First-principles data

Task: estimate the LAK on r²SCAN geometries result for an O atom (bonded to 2 In and 2 Zn; 3.25 Å from the defect) at interstitial H (charge +1; as a hydroxyl; nearest metals Zn at 2.5 Å, In at 2.6 Å, Zn at 2.6 Å, In at 2.8 Å and In at 3.0 Å) in low-density a-InGaZnO4 (ρ = 4.75 g/cm³) (remark: such values missed their lab check; a learned potential made the glass).
Answer: ¹⁷O quadrupole coupling C_Q (eQV_zz/h) 2.98 MHz